When LaRe3Si2 (space group P6/mmm) (+2% biaxial strain in the (0001) plane) is calculated with rSCAN (remark: doubtful: the k-mesh, or the interpolation on it, may be too coarse), the density of states within about 0.2 eV of the Fermi energy is 0.778 states/eV per atom. When β-Nb2N (space group P-31m) (-2.4% biaxial strain in the (0001) plane) is calculated with DFT (PBEsol), the density of states within about 0.2 eV of the Fermi energy is 0.373 states/eV per atom, the energy relative to the unstrained structure is 24.13 meV per atom and the mean in-plane stress σ∥ (positive = tensile) is -12.21 GPa. We ran WC on Au1 Pd1 Sn8 (space group C222) and found that its density of states within about 0.2 eV of the Fermi energy is 0.418 states/eV per atom. When Ga1 Nb3 (space group Pm-3n) (on the lattice of V3Ga) is calculated with DFT (PBE), the density of states within about 0.2 eV of the Fermi energy is 1.010 states/eV per atom. We ran RPBE on SnCdSeTe (space group Cm) and found that its density of states within about 0.2 eV of the Fermi energy is 0.102 states/eV per atom. We ran DFT (LDA) on B1 Fe1 Ni1 (space group Ima2) (+1.2% uniaxial strain along [010]) and found that its density of states within about 0.2 eV of the Fermi energy is 0.781 states/eV per atom, its spin polarisation near the Fermi level is -41.85 % and its largest local spin magnetic moment μ_spin is 2.077 Bohr magnetons. We ran WC on Be2 Ge2 Na1 (space group P4/nmm) (on the lattice of CaBe2Ge2) and found that its density of states within about 0.2 eV of the Fermi energy is 0.293 states/eV per atom. When As1 H1 Te3 (space group R-3) (at 2 GPa) is calculated with PBE+D3(BJ), the density of states within about 0.2 eV of the Fermi energy is 0.444 states/eV per atom. We ran DFT (PBEsol) on Cd5 S3 Se2 (space group R-3m) (remark: doubtful) and found that its density of states within about 0.2 eV of the Fermi energy is 0.116 states/eV per atom. We ran DFT (r2SCAN) on Hf1 N1 Ti1 (space group Cmmm) and found that its density of states within about 0.2 eV of the Fermi energy is 0.425 states/eV per atom. We ran r²SCAN+D3(BJ) on a sheet of Zr4SSeTe6 and found that its density of states within about 0.2 eV of the Fermi energy is 0.190 states/eV per atom. When NaS (space group Pm-3m) (at 6 GPa) is calculated with DFT (r2SCAN), the density of states within about 0.2 eV of the Fermi energy is 0.742 states/eV per atom, the mean magnitude of the group velocity on the Fermi surface is 5.943 10⁵ m/s and the enthalpy difference with respect to the P63/mmc structure is 345.5 meV per atom. When Al4 Nb1 Ni2 Ta1 (space group Cm) (at 2.5 GPa) is calculated with LAK, the density of states within about 0.2 eV of the Fermi energy is 0.705 states/eV per atom. When Au (space group Im-3m) is calculated with RPBE (remark: doubtful), the density of states within about 0.2 eV of the Fermi energy is 0.296 states/eV per atom. When Ta2MoRu3Si3 (space group Amm2) (on the lattice of Zr2MoRu3Si3) is calculated with DFT (PBEsol) (remark: doubtful: the average over energy may be far from the value at the Fermi level itself, and can even change the other way), the density of states within about 0.2 eV of the Fermi energy is 0.731 states/eV per atom. We ran DFT (LDA) on TeMoN2Br2 (space group P-6m2) (remark: doubtful) and found that its density of states within about 0.2 eV of the Fermi energy is 0.483 states/eV per atom and its largest local spin magnetic moment μ_spin is 0.001 Bohr magnetons.